1. HfO2 in Pca2_1, Co incorporated on the Hf sublattice (Co_Hf), in the growth that favours it most: r2SCAN with HSE06 band edges defect formation enthalpy with the Fermi energy at midgap 0.37 eV
2. sellaite (MgF2), O incorporated on the F sublattice (O_F), in the growth that favours it most: r2SCAN with HSE06 band edges defect formation enthalpy with the Fermi energy at midgap 1.73 eV
3. Nb2O2(Se2O5)(SeO3)2 in Pc, Ti incorporated on the Nb sublattice (Ti_Nb), site 2a at 0.35 0.49 0.89, in the growth that favours it most: r2SCAN with HSE06 band edges defect formation enthalpy with the Fermi energy at midgap 0.57 eV
4. LaBiCu2O2S2 in P4mm, Pb incorporated on the Bi sublattice (Pb_Bi), in the growth that favours it most: r2SCAN with HSE06 band edges defect formation enthalpy with the Fermi energy at midgap 0.39 eV
5. Ba2AlNbO6 in Fm-3m, H interstitial defect (H_i), in the growth that favours it most: r2SCAN with HSE06 band edges (remark: further charges may be stable) defect formation enthalpy with the Fermi energy at midgap 0.90 eV
6. Na2BeB2O5 in C2/c, B self-interstitial (B_i), in the growth that favours it most: r2SCAN with HSE06 band edges (remark: further charges may be stable) defect formation enthalpy with the Fermi energy at midgap 3.11 eV
7. CsK2Ho(PO4)2 in P-3m1, Zr incorporated on the Ho sublattice (Zr_Ho), in the growth that favours it most: r2SCAN with HSE06 band edges defect formation enthalpy with the Fermi energy at midgap -0.26 eV
8. Na2Ba2UO2S4 in P-1, Nb incorporated on the U sublattice (Nb_U), in the growth that favours it most: r2SCAN with HSE06 band edges (remark: further charges may be stable) defect formation enthalpy with the Fermi energy at midgap 1.05 eV
9. KMgP3O9 in P-6c2, interstitial K, in the growth that favours it most: r2SCAN with HSE06 band edges (remark: further charges may be stable) defect formation enthalpy with the Fermi energy at midgap 1.11 eV
10. Li3SbO4 in P2/c, W incorporated on the Sb sublattice (W_Sb), in the growth that favours it most: r2SCAN with HSE06 band edges defect formation enthalpy with the Fermi energy at midgap -0.08 eV
11. BaGe2O5 in Cmce, K incorporated on the Ba sublattice (K_Ba), in the growth that favours it most: r2SCAN with HSE06 band edges (remark: further charges may be stable) defect formation enthalpy with the Fermi energy at midgap 0.62 eV
12. Ba2ZnO3 in C2/c, Ba self-interstitial (Ba_i), in the growth that favours it most: r2SCAN with HSE06 band edges (remark: further charges may be stable) defect formation enthalpy with the Fermi energy at midgap 3.20 eV
13. LaGaOS2 in Pbcm, S on the O site (S_O), in the growth that favours it most: r2SCAN with HSE06 band edges defect formation enthalpy with the Fermi energy at midgap 1.26 eV
14. Tl3BSe3 in P2_1/m, B self-interstitial (B_i), in the growth that favours it most: r2SCAN+rVV10 with HSE06 band edges (remark: further charges may be stable) defect formation enthalpy with the Fermi energy at midgap 2.48 eV
15. Ba6SrZr(BO3)6 in R-3, La incorporated on the Ba sublattice (La_Ba), in the growth that favours it most: r2SCAN with HSE06 band edges defect formation enthalpy with the Fermi energy at midgap -0.30 eV
16. Ag3NSeO3 in R3c, O on the N site (O_N), in equilibrium with the phases into which the crystal would decompose: r2SCAN with HSE06 band edges (remark: further charges may be stable; Its formation energy is below zero at every Fermi level, so either the crystal takes up this defect in bulk, or a competing phase that would limit it isn't listed) defect formation enthalpy with the Fermi energy at midgap -1.35 eV
17. ordered Hf0.75Zr0.25O2 in P-1, Nb incorporated on the Hf sublattice (Nb_Hf), site 2i at 0.22 0.21 0.98, in the growth that favours it most: r2SCAN with HSE06 band edges (remark: further charges may be stable) defect formation enthalpy with the Fermi energy at midgap -0.66 eV
18. bixbyite Sc2O3, Al incorporated on the Sc sublattice (Al_Sc), site 8a at 0 0 0, in the growth that favours it most: r2SCAN with HSE06 band edges defect formation enthalpy with the Fermi energy at midgap 0.65 eV
19. SrHfSi3O9 in P-6c2, Hf on the Si site (Hf_Si), in the growth that favours it most: r2SCAN with HSE06 band edges defect formation enthalpy with the Fermi energy at midgap 2.65 eV
20. Ag2HgSnSe4 in Pmn2_1, Hg on the Sn site (Hg_Sn), in the growth that favours it most: r2SCAN+rVV10 with HSE06 band edges defect formation enthalpy with the Fermi energy at midgap 1.32 eV
21. YB3O6 in Ibam, vanadium incorporated on the Y sublattice, in the growth that favours it most: r2SCAN with HSE06 band edges defect formation enthalpy with the Fermi energy at midgap 2.14 eV
22. Ba2LaTaO6 in C2/m, W incorporated on the Ta sublattice (W_Ta), in the growth that favours it most: r2SCAN with HSE06 band edges (remark: further charges may be stable) defect formation enthalpy with the Fermi energy at midgap -0.84 eV
23. ordered CaGe0.5Si0.5N2 in I-4, P incorporated on the Si sublattice (P_Si), in equilibrium with the phases into which the crystal would decompose: r2SCAN with HSE06 band edges defect formation enthalpy with the Fermi energy at midgap 0.97 eV
24. CeHf3O8 in P1, Gd on Ce's site, in the growth that favours it most: r2SCAN with HSE06 band edges defect formation enthalpy with the Fermi energy at midgap 0.13 eV
25. BaSbO(BO3) in Pnma, La incorporated on the Ba sublattice (La_Ba), in the growth that favours it most: r2SCAN with HSE06 band edges defect formation enthalpy with the Fermi energy at midgap 0.54 eV
26. monoclinic ZrO2 in P2_1/c, Fe interstitial defect (Fe_i), in the growth that favours it most: r2SCAN with HSE06 band edges (remark: further charges may be stable) defect formation enthalpy with the Fermi energy at midgap 1.50 eV
27. PbTi2O6 in C2/m, Cl incorporated on the O sublattice (Cl_O), site 4i at 0.35 0 0.89, in equilibrium with the phases into which the crystal would decompose: r2SCAN with HSE06 band edges (remark: further charges may be stable) defect formation enthalpy with the Fermi energy at midgap 0.85 eV
28. Sc11Nb3O24 in P1, Ti on Nb's site, site 1a at 0.75 0.75 0.75, in the growth that favours it most: r2SCAN with HSE06 band edges defect formation enthalpy with the Fermi energy at midgap -0.04 eV
29. Tm2Ti2O7 in Fd-3m, Al incorporated on the Ti sublattice (Al_Ti), in the growth that favours it most: r2SCAN with HSE06 band edges defect formation enthalpy with the Fermi energy at midgap 0.22 eV
30. ordered Ga0.5Al0.5P in P-4m2, Gd incorporated on the Ga sublattice (Gd_Ga), in the growth that favours it most: r2SCAN with HSE06 band edges defect formation enthalpy with the Fermi energy at midgap 2.30 eV
31. ordered Ga0.5Al1.5O3 in P-1, Mg incorporated on the Ga sublattice (Mg_Ga), in the growth that favours it most: r2SCAN with HSE06 band edges (remark: further charges may be stable) defect formation enthalpy with the Fermi energy at midgap 1.02 eV
32. wolframite-type ScTaO4, Mg incorporated on the Sc sublattice (Mg_Sc), in the growth that favours it most: r2SCAN with HSE06 band edges (remark: further charges may be stable) defect formation enthalpy with the Fermi energy at midgap -0.19 eV